First-principles data

DFT (PBEsol) predicts that In3RuY2 [P63/mmc, no. 194] has an elastic constant C33 of 193.4 GPa, an elastic constant C44 of 64.54 GPa, a Poisson's ratio (Hill average) of 0.278, a longitudinal speed of sound in a polycrystal of 4.499 km/s, a transverse speed of sound in a polycrystal of 2.496 km/s and an elastic Debye temperature of 296.2 K.
rVV10 predicts that Pd2MnO6 [P-31m, no. 162] has an elastic constant C33 of 50.62 GPa, an elastic constant C44 of 15.50 GPa, a largest spin moment on one atom of 2.538 μB and a Poisson's ratio (Hill average) of 0.250.
r2SCAN meta-GGA predicts that PdTi2Si2 [P4/mbm, no. 127] has an elastic constant C33 of 230.6 GPa, an elastic constant C44 of 126.3 GPa, a Poisson's ratio (Hill average) of 0.245, a longitudinal speed of sound in a polycrystal of 7.222 km/s, a transverse speed of sound in a polycrystal of 4.195 km/s and an elastic Debye temperature of 565.5 K.
DFT (PBEsol) predicts that TaZr3C2N2 [R-3m, no. 166] has an elastic constant C33 of 481.2 GPa, an elastic constant C44 of 213.9 GPa, a Poisson's ratio (Hill average) of 0.228, a longitudinal speed of sound in a polycrystal of 7.669 km/s, a transverse speed of sound in a polycrystal of 4.553 km/s and an elastic Debye temperature of 659.8 K.
DFT (PBEsol) predicts that HfAsP [P4/nmm, no. 129] has an elastic constant C33 of 274.7 GPa, an elastic constant C44 of 37.06 GPa, a Poisson's ratio (Hill average) of 0.303, a longitudinal speed of sound in a polycrystal of 4.785 km/s, a transverse speed of sound in a polycrystal of 2.543 km/s and an elastic Debye temperature of 329.3 K.
DFT (PBEsol) gives LaRh6Sn4 [P-6m2] an elastic constant C33 of 218.7 GPa, an elastic constant C44 of 67.57 GPa and a Poisson's ratio (Hill average) of 0.353.
HSE06 hybrid DFT predicts that CoY2MgC [P4/mmm, no. 123] has an elastic constant C33 of 296.2 GPa, an elastic constant C44 of 56.24 GPa and a Poisson's ratio (Hill average) of 0.263.
r²SCAN+D3(BJ) gives InSiS3 [P-31m, no. 162] an elastic constant C33 of 34.55 GPa, an elastic constant C44 of 6.97 GPa and a Poisson's ratio (Hill average) of 0.265.
DFT-LDA predicts that Pd3Cu [P63/mmc] has an elastic constant C33 of 338.5 GPa, an elastic constant C44 of 40.60 GPa, a Poisson's ratio (Hill average) of 0.375, a longitudinal speed of sound in a polycrystal of 4.999 km/s, a transverse speed of sound in a polycrystal of 2.237 km/s and an elastic Debye temperature of 316.1 K.
DFT (PBEsol) predicts that WNb2CN2 [P-6m2, no. 187] has an elastic constant C33 of 740.4 GPa, an elastic constant C44 of 214.3 GPa, a Poisson's ratio (Hill average) of 0.243, a longitudinal speed of sound in a polycrystal of 7.616 km/s, a transverse speed of sound in a polycrystal of 4.435 km/s and an elastic Debye temperature of 666.4 K.
DFT (PBEsol) predicts that Ag3Pt2Hf3 [P-62m, no. 189] has an elastic constant C33 of 187.2 GPa, an elastic constant C44 of 63.43 GPa, a highest zone-centre vibration of the computed cell of 163.7 cm⁻¹, a Poisson's ratio (Hill average) of 0.330, a longitudinal speed of sound in a polycrystal of 3.961 km/s and a transverse speed of sound in a polycrystal of 1.994 km/s.
HSE06 hybrid DFT gives SrCa2LaIr [P4/mmm] an elastic constant C33 of 99.41 GPa, an elastic constant C44 of 18.05 GPa and a Poisson's ratio (Hill average) of 0.266.